Simulation summary

* orthorhombic TiSiTe2 (Pmm2), at 4.5 GPa: rev-vdW-DF2 volume per atom 23 Å³/atom